Calculated properties

## amorphous 4:1:1 indium-gallium-zinc oxide, O atom (neighbours In at 2.00 Å (which has 5 O), In at 2.12 Å (5 O), In at 2.15 Å (6 O)), defect-free, melt-quenched sample 6, broadened by 1 eV, energy scale aligned to the experimental peak of ZnO
r2SCAN with a full core hole results
remark: such values missed their lab check; a learned potential made the glass
X-ray absorption onset E_onset at the O K edge (0.25 Mb criterion): 530.92 eV
absorption-weighted mean photon energy ⟨E⟩ at the O K edge from 528 to 548 eV: 538.53 eV
energy of the 1st of 4 peaks in the oxygen K-edge X-ray absorption spectrum: 532.7 eV
O K-edge absorption peak energy (2nd of 4 peaks): 535.7 eV
oxygen K-edge NEXAFS peak position (3rd peak out of 4): 538.3 eV
photon energy of the 4th of 4 absorption maxima at the oxygen K edge: 545.7 eV

## W-doped Zn2SnO4 (P4122) with 3.12% of the Zn sites substituted (7.7×10²⁰ cm⁻³), neutral dopant in a periodic supercell, site coordinated by 6 O, undoped r2SCAN lattice parameters, site symmetry 2, without SOC
LAK on r2SCAN geometries results
remark: not checked against measurements
electron Fermi energy referenced to the conduction band edge: 0.901 eV

## adsorbate-free MgO(100), ordered monolayer of the carboxylic acid C9H18O2 (R-COOH → RCOO* + H*, R = octyl, H* on a surface anion)
BEEF-vdW on rev-vdW-DF2 geometries results
remark: not checked against measurements; a small difference, which magnifies errors
incremental reaction energy per added molecule (3.25 → 3.79 nm⁻², negative if exothermic): -1.6 eV
incremental reaction energy per added molecule (3.79 → 4.55 nm⁻², negative if exothermic): -2.5 eV

## baddeleyite-type HfO2, nearest-neighbor V_O–H_i pair, O site with 4 Hf ligands, mean bond length 2.20 Å, net spin moment 1 μB when the charge is 0 and 0 μB when it is -1, metastable geometry at charge 0
HISS results
remark: one charge is never the lowest (negative U); such values missed their lab check
Franck–Condon shift dFC in charge state 0, from the geometry of charge state -1: 1.73 eV
Franck–Condon shift dFC in charge state -1, from the geometry of charge state 0: 1.30 eV

## TiN (space group Fm-3m, cubic), ordered alloy with zirconium at a site fraction x = 1/8 on the titanium sublattice, neutral Ti7ZrN8 cell of symmetry Fm-3m, in tension along [100], other stresses relaxed
r2SCAN meta-GGA results
lateral strain ε_lat parallel to [010] at 1% axial extension: -0.2 %
lateral strain ε_lat parallel to [010] at 2.5% axial extension: -0.4 %
lateral strain ε_lat parallel to [010] at 5% axial extension: -0.8 %
lateral strain ε_lat parallel to [010] at 7.5% axial extension: -1.2 %
lateral strain ε_lat parallel to [010] at 10% axial extension: -1.5 %
lateral strain ε_lat parallel to [010] at 12.5% axial extension: -1.8 %

## θ-Al2O3 (space group C2/m, monoclinic), nearest-neighbor V_Al–H_i pair, charge 0, spin 1, on the Al site with 4 O at a mean 1.77 Å, about C1 symmetry, nucleus: O with 3 Al at 1.80 to 1.94 Å, 3.05 Å from the atom with the most spin
HSE06 hybrid DFT results
PAW-sphere p spin population of the atom: 0.430 electrons

## gas-phase silylation Ni(acac)2 + SiH2Cl2 = Ni(SiHCl2)(acac) + Hacac, Hacac: acetylacetone (enol), acac: acetylacetonate
PW6B95-D3(BJ)//ωB97X-D3(BJ) results
remark: not checked against measurements; a ground state's spin is unsure; an atom bridges the metal and another atom in the product
molar reaction enthalpy ΔrH at T = 298 K: 126.0 kJ/mol

## pristine W(110), C atom (bonded to H and 2 C, and to 3 W of the surface) of intact adsorbed Pt(MeCp)Me3, 0.88 nm⁻² coverage
RPBE ΔSCF on r2SCAN+rVV10 geometries results
remark: not checked against measurements; partly dissociated, with a bond stretched by over 18%; at best metastable, as a reacted form is lower
core-level C 1s binding-energy shift (relative to C bonded to H, 2 C and Pt in gaseous Pt(MeCp)Me3, 1.41, 1.43 and 2.33 Å from its heavy neighbours, after adding the adsorbate-free surface's work function): -0.93 eV

## low-cristobalite SiO2(101) (single-silanol coverage: 4.9 nm⁻²), band of the O-H stretch of OH bonded to Hf (the highest in wavenumber of 3 such; one mode per cell) at the reacting site after the step O-HfCl(OH)2* + H2O → O-Hf(OH)3* + HCl (earlier: HfCl4 binds at O-H and loses Cl as HCl, then H2O replaces the grafted group's Cl with OH, releasing HCl (twice)), computational cell 1.6 nm² in area
GGA-PBEsol results
remark: the product may have lower forms
bond length averaged over the stretching bonds: 0.964 Å

## amorphous 2:3:1 indium-gallium-zinc oxide, O atom (bonded to 1 In and 2 Ga; 2.77 Å from the defect) at interstitial H (charge +1; as a hydroxyl; nearest metals Ga at 2.4 Å, In at 2.5 Å, Ga at 2.5 Å, Ga at 2.8 Å and Ga at 3.0 Å)
r2SCAN meta-GGA results
remark: not checked against measurements; a learned potential made the glass; includes a lasting rearrangement of the glass; without the cell's charged background, about 0.2 eV higher per unit of positive charge; with the core hole its sign may differ
O 1s binding energy shift in the initial-state approximation, relative to the O mean in the pristine film: -0.01 eV
O 1s BE shift (initial state only, same atom, defective minus pristine): 0.02 eV

## substitutional C on the O site plus added H near the a-SiO2/a-InGaZnO4 heterointerface (interface model 2), 1.7 Å deep in a-SiO2, measured from interface 1
r2SCAN meta-GGA results
remark: one site in one model; the passivant doesn't stay bonded at the defect; this method missed its lab check
equilibrium O-H bond length, charge state +5: 0.973 Å
harmonic O-H bond-stretching frequency, q = +5: 3625 cm^-1
anharmonic O-H stretch wavenumber, charge state +5: 3427 cm^-1
harmonic O–deuterium stretch wavenumber, q = +5: 2639 cm^-1
anharmonic ν(O-D), q = +5: 2534 cm^-1

## zircon-type ZrSiO4, nearest-neighbor N_O–P_Si pair, charge -1, spin 1/2, about C1 symmetry, nucleus: O with 1 Si at 1.61 Å and 2 Zr at 2.19 to 2.20 Å, 2.2 Å from the atom with the most spin
HSE06 hybrid DFT results
remark: this charge is never the stable one
smallest-magnitude principal value of the ¹⁷O hyperfine tensor: 3.18 MHz
¹⁷O HFC principal value Aii (second largest in magnitude): 8.01 MHz
¹⁷O A-tensor eigenvalue of largest magnitude: 8.45 MHz
core-polarisation term of the isotropic ¹⁷O HFCC: 0.46 MHz